Simulation summary

Crystal & Symmetry & Case & Theory & Remark & Result \\
\hline
HfO₂ & - & lattice O atom given an initial recoil energy, monoclinic baddeleyite structure, axes a < b < c, β = 99°, bonded to 4 Hf, 192-atom cell at 0 K, kicked about 3° off [-100], 43° from pointing at a bonded neighbour, on a line that passes 1.2 Å from the O atom 2.2 Å ahead, one trajectory after a recoil of 20.6 eV & HSE06 on r2SCAN geometries & not checked against measurements; may be off, as a trajectory didn't conserve energy well & max. PE over trajectory frames (perfect lattice taken as zero) 14.88 eV \\
4H-SiC & P63mc & Co on Si's site, 4H polytype, charge -1, spin 2, on the hexagonal site of Si, about Cs symmetry, nucleus: Si with 4 C at 1.84 to 1.90 Å, 3.08 Å from the atom with the most spin & DFT-HSE06 & the ground state is unsure & net spin within the atom's Voronoi cell 0.017 electrons; PAW-sphere s spin population of the atom 0.001 electrons; p-orbital spin population in the atom's PAW sphere 0.005 electrons; atomic d spin population ρd (PAW sphere) 0.004 electrons \\
clean ZrN(100) surface with an adsorbed Pt_6 cluster & - & unreacted with the surface & r2SCAN+rVV10 & this method missed its lab check; a larger cell may hold a lower, longer shape; the program warned about an electronic state & energy of the heaped or upright form less the flat-lying form 0.90 eV \\
amorphous InGaZnO4 of low density (5.53 g/cm³) & - & O atom (neighbours Zn at 1.91 Å (which has 4 O), Ga at 1.94 Å (5 O), In at 2.06 Å (5 O)), defect-free, quenched sample 1, 1 eV broadening, energy scale calibrated to ZnO's measured peak & r2SCAN with a full core hole & not checked against measurements; a learned potential made the glass & O K-edge σ_abs at peak 1 of 4 0.89 Mb; O K-edge XAS peak cross-section (peak 2 of 4) 0.96 Mb; absolute height of the 3rd of 4 oxygen K-edge absorption peaks 0.58 Mb; maximum cross-section of the 4th of 4 peaks in the O K-edge absorption spectrum 0.43 Mb \\
methylated amorphous SiO₂ with 2.8 Si-CH₃/nm² and 1.4 OH/nm² (model of SiOCH) & - & HfCl4 adsorbed on a full inhibitor layer of butylphosphonic acid (bound by BuPO3H2 + OH* → PC4H10O3* + H2O; 0.7 per nm²), 1.45 nm² cell & transition-state theory on ωB97M-V//r2SCAN+rVV10 & not checked against measurements; one patch of a glass that a learned potential made; the slab may have a lower form; with estimated vibrations & Arrhenius activation energy Ea,des for desorption of the intact molecule, T = 250 °C 1.79 eV; base-10 logarithm of the rate constant for desorption of the intact molecule in s⁻¹ at 150 °C -3.8; base-10 logarithm of the rate constant for desorption of the intact molecule in s⁻¹ at 250 °C 0.2; base-10 logarithm of the rate constant for desorption of the intact molecule in s⁻¹ at 350 °C 3.0 \\
non-crystalline In–Ga–Zn oxide with [In]:[Ga]:[Zn] = 1:2:1 & - & O atom (bonded to 2 In, 1 Ga and 1 Zn; 3.40 Å from the defect) at interstitial H (charge -1; as a hydroxyl; nearest metals Ga at 2.3 Å, In at 2.5 Å, Ga at 2.6 Å, In at 2.8 Å and Ga at 2.9 Å) & DFT-r2SCAN & not checked against measurements; a learned potential made the glass; it may ionize in a larger cell; metals trap two of the electrons, and in HSE06 such forms are almost never as stable as charge +1; includes a lasting rearrangement of the glass; without the cell's charged background, about 0.2 eV higher per unit of positive charge; with the core hole its sign may differ & O 1s XPS binding energy shift (initial-state approximation) referenced to the mean of all O sites in the defect-free film 0.51 eV; defect-induced initial-state shift in the O 1s binding energy of the same atom -0.07 eV \\
step in which adsorbed CH₃C(CH)CHC(C)CH₂ and adsorbed O react to give adsorbed CH₃C(C)CHC(C)CH₂ and adsorbed OH on Ru(10-15) & - & - & harmonic transition-state theory on rev-vdW-DF2 & this method missed its lab check on barriers; a much lower path may exist & log10 of the forward rate constant in s⁻¹ at 200 °C, per site at unit coverages -5.6; log10 of the forward rate constant in s⁻¹ at 300 °C, per site at unit coverages -2.3; log10 of the forward rate constant in s⁻¹ at 400 °C, per site at unit coverages 0.0; log10 of the reverse rate constant in s⁻¹ at 300 °C, per site at unit coverages -7.9 \\
H-free a-SiO_xC_y with 9 at.% C (cell composition Si₄₂C₁₀O₆₄) & - & reaction Si-C + HF → Si-F + H-C of one molecule with one Si-C bond, at one 1.89 Å bond picked as typical, with the attacked Si bonded to 2 O and 2 C, and the leaving C to 4 Si at angles of 84°, 103° and 112° to the bond & r2SCAN on r2SCAN+rVV10 geometries & barely checked against measurements; the glass is a bond-switching model; probably about 0.2 eV too low, to judge by coupled cluster on molecules & relative TS energy ΔETS (w.r.t. the gas-phase reactant and guest-free glass) 2.27 eV; Ea (from the molecule's lowest state next to the bond) 2.02 eV \\
hexagonal ReB₂ & - & (10-10) top surface, current along [-12-10], single crystal with fully diffuse surfaces & r2SCAN + a Boltzmann size-effect model & not checked against measurements; its bulk resistivity comes from a calculation that missed its lab check & 295 K resistivity of a 5 nm-thick film 29.2 μΩ·cm; 295 K resistivity of a 10 nm-thick film 21.1 μΩ·cm; 295 K resistivity of a 20 nm-thick film 16.7 μΩ·cm \\
gaseous BCl3(OMe2)⁺ & - & doublet, cation of: trichloro(dimethyl ether)boron & ωB97X-D3(BJ) & - & Hirshfeld charge of the boron atom 0.14 e; algebraically smallest Hirshfeld charge of an individual chlorine atom -0.03 e; Hirshfeld charge of the most positive chlorine atom 0.17 e; Hirshfeld charge on the dimethyl ether ligand 0.55 e; Hirshfeld Nα − Nβ for the B atom 0.02; lowest integrated spin density on a single Cl atom (Hirshfeld partitioning) 0.00 \\
the gas-phase dissociative electron attachment e⁻ + AlMe3(SMe2) → AlMe2(SMe2)⁻ + CH3 & - & - & B2GP-PLYP-D3(BJ)//ωB97X-D3(BJ) & not checked against measurements; a ground state's spin is unsure & 0 K thermochemical limit for the reaction 3.22 eV \\
the gas-phase ion-pair formation e⁻ + InH3(NCMe) → InH3⁻ + MeCN⁺ + e⁻ & - & NCMe: acetonitrile & ωB97M-V//ωB97X-D3(BJ) & not checked against measurements & 0 K thermochemical limit for the reaction 11.88 eV \\
gas-phase electron-impact dissociative ionization SiBr₃ + e⁻ → Br⁺ + SiBr₂ + 2e⁻ & - & - & B2GP-PLYP-D3(BJ)//ωB97X-D3(BJ) & not checked against measurements & 0 K thermochemical limit for the reaction 13.88 eV \\
bare W(110) surface & - & C atom (in C2H6Al; bonded to 3 H and Al) of reacted AlMe2Cl (split into C2H6Al (on W) and Cl (on W)), coverage 0.88 per nm² & RPBE ΔSCF on r2SCAN+rVV10 geometries & its lab check passed, but had no case like this; other products may be lower & binding energy Eb of the carbon 1s level with respect to the Fermi energy after calibration to one experimental line 283.32 eV \\
Cu substituting for Si at the (101) twin boundary in MnP-type NiSi & - & one solute atom per 1.01 nm² & RPBE & not checked against measurements & segregation energy at the most stable site, relative to a substitutional site in bulk NiSi (negative = favorable segregation) -0.12 eV \\
Si₃₂C₁₆O₄₈H₃₂ supercell representing OSG (SiCOH) with one CH₂ bridge per three oxygen bridges & - & reaction Si-C + H2O → Si-OH + H-C of one molecule with one Si-C bond, at one 1.84 Å bond picked for a low transition state, with the attacked Si bonded to 2 O and 2 C, and the leaving C to 2 H and 2 Si at angles of 105°, 113° and 122° to the bond & r2SCAN+rVV10 & the glass is a bond-switching model & ZPVE contribution to the reactant-complex energy (w.r.t. the infinitely separated molecule and glass) 0.10 eV; transition-state ΔZPE with respect to the free molecule and the bare glass -0.01 eV; zero-point energy correction to the reaction energy (relative to the free gas and the empty glass) 0.14 eV \\
isolated neutral Sr–Ir atom pair & - & lowest electronic state found & scalar-relativistic r2SCAN & - & relative energy E_rel of the second-lowest vs. the lowest electronic configuration found at 2 Å 0.39 eV \\
β-Si₃N₄ & P6₃/m & silicon–aluminum complex (SiN–AlSi), charge +4, Cs symmetry, atom: the defect's Al, with 4 N as neighbours & DFT-r2SCAN & - & largest eigenvalue of the on-site force-constant matrix (all other atoms held fixed) 27.9 eV/Å²; middle eigenvalue of the on-site force-constant matrix with all other atoms held fixed 14.1 eV/Å²; on-site force constant along the softest direction (all other atoms fixed) 11.1 eV/Å² \\
bare Ge(100) showing the p(2×2) buckled-dimer structure & - & reaction Hf(NMe2)4 → Hf(NMe2)3* + NMe2* (dissociative adsorption), 1.28 nm² cell & rev-vdW-DF2//r2SCAN+rVV10 & not checked against measurements & adsorption energy prior to reaction, negative for binding -2.25 eV; product energy referenced to the separated reactants -1.93 eV \\
the gas-phase silylation Ti(N(CH3)2)2Cl2 + SiH4 → Ti(N(CH3)2)2(SiH3)Cl + HCl & - & - & ωB97M-V//ωB97X-D3(BJ) & not checked against measurements & activation enthalpy at 298 K relative to the separated reactants on the singlet surface 194.4 kJ mol⁻¹ \\
bare Si(100) slab with p(2×2) dimer buckling & - & F atom (bonded to Si of the surface; F-surface Si 1.60 Å) of reacted NF3 (split into N (on Si) and 3 × F (on Si)), coverage 0.85 per nm² & r2SCAN ΔSCF on r2SCAN+rVV10 geometries & not checked against measurements; other products may be lower & F 1s core-level shift (CLS) from the line of F bound to N in gas-phase NF₃ -4.31 eV; F 1s initial-state shift vs. N-bound F in NF₃(g) -2.29 eV; final-state component ΔE_final of the F 1s shift from F bonded to N in NF₃ gas -2.02 eV \\
YZnSn2 & P4/nmm & r2SCAN structure & HSE06 + Boltzmann transport with a constant mean free path & the same calculation in r2SCAN missed its lab check & weak-field ordinary Hall coefficient at 295 K with the magnetic field along the a axis 3.88 ×10⁻¹⁰ m³/C; low-field ordinary Hall coeff. (295 K, B ∥ c, n-type negative) 2.32 ×10⁻¹⁰ m³/C; direction-averaged ordinary low-field Hall coefficient RH at 295 K (negative for electrons) 3.36 ×10⁻¹⁰ m³/C \\
reaction TiCpCl* → TiCl* + (Cp)* on Si-terminated C54-TiSi2(111) & - & - & optB88-vdW//rev-vdW-DF2 & this method puts whole depositions too far uphill; the surface itself rearranges & ΔE of reaction with adsorbates at infinite separation 0.55 eV \\
perovskite compound SrTiO₃ & - & (110) film at +3% biaxial strain, space group Cc, pseudocubic axes a ≤ b, single domain at 0 K and fixed strain & r2SCAN+rVV10 with PBEsol's Born charges and ε∞ & this method missed its lab check; the cell is polar, so this may be a frozen ferroelectric's response; omits the quantum motion that keeps real SrTiO3 non-polar & smallest principal component of the static permittivity tensor 42.2; principal static dielectric constant ε2 (ε1 ≤ ε2 ≤ ε3) 79.6; max. principal static k-value 126 \\